LiCdPuO5 in C2/c by r²SCAN+U → V_zz(Li) 0.125 ×10²¹ V/m², η_Q(Li) 0.44, size of the Li NMR quadrupolar coupling C_Q 0.121 MHz, highest NQR transition frequency for Li 0.062 MHz, V_zz(Cd) -23.7 ×10²¹ V/m², η_Q(Cd) 0.84
Sr8AsP3Cl4 in R-3m by hybrid DFT (HSE06) → calculated fundamental gap including spin–orbit effects 2.05 eV
Mg16Al12Sn in Cm, 119Sn nuclear gamma resonance (NGR) spectrum by DFT (r2SCAN) → Sn Mössbauer isomer shift with respect to CaSnO3 or SnO2 2.28 mm/s, QS(Sn) -0.51 mm/s, V_zz(Sn) 6.02 ×10²¹ V/m², η_Q(Sn) 0.38
Sc3Pd4In in R-3m by DFT (r2SCAN) → absorption cross section per particle volume (C_abs/V) for a small sphere immersed in water, 400 to 700 nm 25 μm²/μm³, absorption cross section per particle volume (C_abs/V) for a small sphere immersed in water, 700 to 1350 nm 6.8 μm²/μm³
Ti2RhPd in I4/mmm by DFT (r2SCAN) → volume per atom 15.1 Å³ per atom
La2YRh4Sn3 in P-4m2 by DFT (r2SCAN) → reflectance at 450 nm 51 %, reflectance at 550 nm 50 %, reflectance at 633 nm 46 %, reflectance at 650 nm 46 %
La3Y2Ag3 in Immm by DFT (r2SCAN) → ε″ (interband, 0.5 eV) 65, ε″ (interband, 0.75 eV) 49, ε″ (interband, 1 eV) 35, ε″ (interband, 1.25 eV) 22, ε″ (interband, 1.5 eV) 19, ε″ (interband, 2 eV) 15
BaSrPdO3 in C2/m by DFT (r2SCAN) → size of the Sr NMR quadrupolar coupling C_Q 13.1 MHz, highest NQR transition frequency for Sr 2.00 MHz
La2CuZrO6 in P2_1/m by r²SCAN+U → magnetic moment 0.00 μ_B/atom
C24H22Cl6N6O4Zn in C2 by r²SCAN+rVV10 → electron effective mass m* 20.00 m_0
BaB2S4 in R-3 by r²SCAN+rVV10 shifted to the HSE06 gap → refractive index extrapolated to infinite wavelength 2.09, electronic dielectric constant 4.38, real refractive index (589 nm) 2.18, double refraction at long wavelengths 0.362, optical birefringence at 589 nm 0.422, reciprocal dispersive power 17
EuAu2 in Imma by r²SCAN+U → mean Eu spin moment together with the spin it induces in its surroundings 7.12 μB
VFeNiGa in I-4m2 by DFT (r2SCAN) → resistivity × MFP, worst axis 14.2 ×10⁻¹⁶ Ω m²
Y3Rh3Zn in Cmcm by DFT (r2SCAN) → average atomic basin volume of yttrium from Bader analysis 15.9 Å3, average atomic basin volume of rhodium from Bader analysis 25.8 Å3, average atomic basin volume of zinc from Bader analysis 16.7 Å3
alpha-hafnium(IV) fluoride by r²SCAN shifted to the HSE06 gap → direct absorption edge (α = 1 μm⁻¹) 8.97 eV, calculated energy difference ΔE (absorption onset minus band gap) 0.69 eV, direct absorption edge (α = 10 μm⁻¹) 9.48 eV, 589 nm absorption coefficient due to k-conserving transitions 0.00 per μm, theoretical maximum power conversion efficiency of a 0.5 μm thick solar cell from direct absorption 0.0 %
K2PbCoO4 in I-4 by r²SCAN+U → Co magnetic moment 2.48 μB, O magnetic moment 0.05 μB